Simulation summary

Hg<sub>2</sub>B<sub>12</sub>H<sub>12</sub> (P2<sub>1</sub>/c) by r2SCAN meta-GGA -> distance between the nearest boron and hydrogen atoms 1.19 Å, distance between the nearest mercury and hydrogen atoms 1.89 Å
Ca<sub>3</sub>V<sub>2</sub>O<sub>8</sub> (calcium orthovanadate) (R-3m) by r2SCAN meta-GGA (remark: elastically unstable) -> single-crystal elastic constant C11 136 GPa, single-crystal elastic constant C12 59.9 GPa, single-crystal elastic constant C13 84.5 GPa, single-crystal elastic constant C33 256 GPa, single-crystal elastic constant C44 -17.2 GPa, single-crystal elastic constant C14 12.6 GPa
scandium nickel silicide (ScNi<sub>2</sub>Si<sub>3</sub>) (I4/mmm) by r2SCAN meta-GGA -> Drude plasma energy ħΩ_p 3.99 eV, root-mean-square Fermi velocity 4.83 ×10⁵ m/s, resistivity–mean free path product (ρλ) 16.4 ×10⁻¹⁶ Ω m², smallest principal plasma frequency 2.39 eV, largest principal plasma frequency 4.58 eV, ρλ product along the best axis 12.8 ×10⁻¹⁶ Ω m²
CsUTeO6 (Imma) by r2SCAN shifted to the HSE06 gap -> refractive index for 589 nm light polarised parallel to the a-axis 1.85, refractive index n<sub>b</sub> at 589 nm 1.89, index of refraction along c at a wavelength of 589 nm 1.86
calcium platinum germanide (Ca<sub>2</sub>Pt<sub>3</sub>Ge<sub>4</sub>) (Cmce) by r2SCAN meta-GGA -> DOS(E<sub>F</sub>) 0.39 per eV per atom
CaPuBr6 (R-3) by r2SCAN+U -> principal component of the electric field gradient at the calcium site -0.076 ×10²¹ V/m², (V<sub>xx</sub> − V<sub>yy</sub>)/V<sub>zz</sub> at the Ca site 0.00, magnitude of C<sub>Q</sub>(Ca) 0.075 MHz, max. NQR freq. (Ca) 0.016 MHz, principal component of the electric field gradient at the bromine site 14.8 ×10²¹ V/m², (V<sub>xx</sub> − V<sub>yy</sub>)/V<sub>zz</sub> at the Br site 0.33
Eu2Mg3H10 (C2/m) by r2SCAN meta-GGA -> DOS effective mass m<sub>d</sub>* of the conduction band 0.44 mₑ, conduction band effective density of states N<sub>c</sub> at 300 K 7.4e+18 cm^-3, splitting between the lowest CB and the next like-spin CB 0.63 eV, energy of the opposite-spin conduction band minimum above the CBM 0.45 eV, hole effective mass 7.7 mₑ, valence-band density-of-states effective mass 4.2 mₑ
Ni5CuIn2 (Pbam) by r2SCAN meta-GGA -> resistivity × MFP, worst axis 16.0 ×10⁻¹⁶ Ω m², charge-current spin polarization P<sub>j</sub> 31 %
LiH<sub>2</sub>PO<sub>4</sub> (lithium dihydrogen phosphate) (Pna2<sub>1</sub>) by r2SCAN meta-GGA -> n(H 1s) per atom summed over filled states 0.4, H 1s-band center vs. VBM (occupied states) -7.42 eV, n(P 3p) per atom summed over filled states 1.1, P 3p-band center vs. VBM (occupied states) -5.04 eV, n(O 2p) per atom summed over filled states 5.1, O 2p-band center vs. VBM (occupied states) -2.75 eV
EuCa<sub>2</sub>AsCl<sub>3</sub> (P4/mmm) by r2SCAN+rVV10 -> mean atomic volume 27.8 Å³/atom
V-Ni-Rh-Pt compound VNiRhPt (I-4m2) by r2SCAN meta-GGA -> single-crystal elastic constant C11 354 GPa, single-crystal elastic constant C12 201 GPa, single-crystal elastic constant C13 186 GPa, single-crystal elastic constant C33 364 GPa, single-crystal elastic constant C44 147 GPa, single-crystal elastic constant C66 195 GPa
Ba2Fe2N3 (Cmce) by r2SCAN meta-GGA -> Drude plasma energy ħΩ_p 2.17 eV, root-mean-square Fermi velocity 3.24 ×10⁵ m/s, resistivity–mean free path product (ρλ) 34.3 ×10⁻¹⁶ Ω m², smallest principal plasma frequency 1.01 eV, largest principal plasma frequency 2.90 eV, ρλ product along the best axis 19.8 ×10⁻¹⁶ Ω m²